Calculated properties

Formula	System	Theory	Nearest-neighbour C_ads–Rh_surf distance [Å]	d_max(C-C) within the adsorbate [Å]
star-C4 adsorbed on Rh(211)	star-C4: three bare carbon atoms around a fourth	rev-vdW-DF2	1.92	1.49